DFT results

L10 FePt, Fe–Pt antisite pair, charge: 0 by r²SCAN => antisite pair formation energy (nearby sites) 0.88 eV